First-principles data

cadmium selenide, (110)-cut slab, roughly 9 Å in thickness, outermost Se sites occupied by S
functional: r2SCAN
E_vac − E_CBM: 4.4 eV

ilmenite CdSnO3 in R-3, (0001) surface, 15.0 Å film
functional: PBEsol
E_vac − E_CBM: 5.0 eV

beta-Si3N4 in P63/m, (0001) surface, 4.4 Å film
functional: PBEsol
E_vac − E_CBM: 4.6 eV
lab value: Si3N4 (amorphous): electron affinity = 2 eV

skippenite (Bi2Se2Te) in R-3m, two-dimensional (2D) nanosheet, 1L
functional: r2SCAN
E_vac − E_CBM: 4.7 eV

NaSbSeTe in R3m, (11-20) surface plane, slab thickness = 4.2 Å
functional: PBE+D3(BJ)
E_vac − E_CBM: 2.9 eV

boron nitride in P-6m2, two-dimensional (2D) nanosheet, 2-layer slab
functional: PBE
remark: doubtful
E_vac − E_CBM: 1.4 eV
lab value: BN (cubic, F-43m): electron affinity = -0.3 eV

rutile GeO2 in P42/mnm, (001) surface, 5.8 Å film
functional: PBE
E_vac − E_CBM: 5.8 eV

ordered Ga0.8Al0.2P in R3m, (11-20) surface plane, slab thickness = 5.7 Å
functional: LDA
E_vac − E_CBM: 5.3 eV

Ge2HSi2, two-dimensional (2D) nanosheet, outermost H replaced by F
functional: HSE06@PBE
E_vac − E_CBM: 6.3 eV

Janus PtSSe in P3m1, two-dimensional (2D) nanosheet, 3-layer slab
functional: r2SCAN
remark: doubtful
E_vac − E_CBM: 5.8 eV

hexagonal La2O3 in P-3m1, (0001) surface, 6.0 Å film
functional: PBE
E_vac − E_CBM: 1.8 eV
lab value: La2O3 (P-3m1): electron affinity = 1.9 eV

beta-germanium nitride, (0001) surface plane, slab thickness = 7.7 Å
functional: WC
E_vac − E_CBM: 5.0 eV

3C-silicon carbide, (110) surface plane, H-passivated thin film, t = 6.2 Å
functional: PBEsol
E_vac − E_CBM: 2.8 eV

O7Sc2SiTi in Cm, (010) surface plane, slab thickness = 8.7 Å
functional: WC
E_vac − E_CBM: 2.5 eV

Ga2InP3 in P6_3mc, (10-10) surface plane, slab thickness = 10.2 Å
functional: r2SCAN
E_vac − E_CBM: 3.9 eV

ordered Mg0.5Cd0.5S0.5Te0.5 in P3m1, (11-20) surface plane, slab thickness = 6.5 Å
functional: PBEsol
E_vac − E_CBM: 3.8 eV

carbon in Fd-3m, (110) surface plane, H-passivated thin film, t = 6.3 Å
functional: r2SCAN+rVV10
E_vac − E_CBM: 0.7 eV

ordered GaP0.25As0.75 in Cm, (010) surface plane, slab thickness = 8.0 Å
functional: PBEsol
E_vac − E_CBM: 4.1 eV

SSeSi in P3m1, two-dimensional (2D) nanosheet, 1L
functional: r2SCAN+rVV10
remark: doubtful
E_vac − E_CBM: 4.9 eV

GeS4Zn2 in I-42m, (101) surface plane, slab thickness = 9.3 Å
functional: PBE
E_vac − E_CBM: 3.6 eV

Ta2O5 in Cmmm, (010) surface, 13.0 Å film
functional: PBEsol
E_vac − E_CBM: 4.7 eV
lab value: Ta2O5 (phase not stated): electron affinity = 3.3 eV

orthorhombic zinc monoarsenide, (100) surface plane, slab thickness = 8.6 Å
functional: BLYP+D3
E_vac − E_CBM: 4.0 eV

CdTe, (110) film, about 14 Å thick, with Se for the outermost Te
functional: optB88-vdW
E_vac − E_CBM: 4.4 eV

La2LuO6Y in P3m1, (11-20) surface plane, slab thickness = 5.7 Å
functional: PBE
remark: doubtful: the cell's symmetry or starting geometry may have kept it from a lower structure
E_vac − E_CBM: 1.5 eV

Cu2InLaO4 in C2/m, (010) surface plane, slab thickness = 7.3 Å
functional: LDA
E_vac − E_CBM: 3.4 eV

ScAlCTe in R3m, (11-20) surface, 11.4 Å film
functional: PBEsol
E_vac − E_CBM: 3.8 eV

3R-tungsten disulfide in R3m, two-dimensional (2D) nanosheet, 1L
functional: r2SCAN
E_vac − E_CBM: 3.8 eV

aluminium sulfide in R-3c, (10-10) surface plane, slab thickness = 3.5 Å
functional: LDA
E_vac − E_CBM: 3.4 eV

ordered BiSbSe1.5Te1.5 in Pm, two-dimensional (2D) nanosheet, 1L
functional: LDA
E_vac − E_CBM: 5.1 eV

InGaAlN3 in Cm, (010) surface, 14.7 Å film
functional: r2SCAN+rVV10
E_vac − E_CBM: 3.8 eV

ordered Zr0.5Ti0.5PtSe2Te2, two-dimensional (2D) nanosheet
functional: HSE06
remark: doubtful
E_vac − E_CBM: 4.4 eV

BiSb3Te6 in Pm, two-dimensional (2D) nanosheet, 2-layer slab
functional: LDA
E_vac − E_CBM: 4.6 eV